Crystal	Symmetry	Theory	ΔE_f [eV/atom]	observed
Li4Ga3AlGe4	I-42m	r2SCAN meta-GGA	-0.34	-
InAlBi2	R-3m	r²SCAN+rVV10	0.08	-
SrAgScTe3	Cmcm	r²SCAN+rVV10	-1.28	-
Th3N4	I-43d	r2SCAN meta-GGA	-1.73	Th3N4 (R-3m): formation enthalpy = -309.5 kcal/mol (298 K)
ScPd4Al3	R-3m	r2SCAN meta-GGA	-0.92	-
Ag3Ga2P3	Cmc21	r²SCAN+rVV10	-0.04	-
NbPSe	Immm	r²SCAN+rVV10	-0.86	-
SnNbSe4	P312	r²SCAN+rVV10	-0.71	-